{"compound": "tetragonal ZrCdCu₂Se₄", "space_group": "#121", "method": "SevenNet-l3i5 (machine-learned potential)", "energy of formation [eV/atom]": -0.57}
{"compound": "trigonal Mg₂Hg₂S₃Se", "space_group": "#156", "method": "r2SCAN", "energy of formation [eV/atom]": -0.87}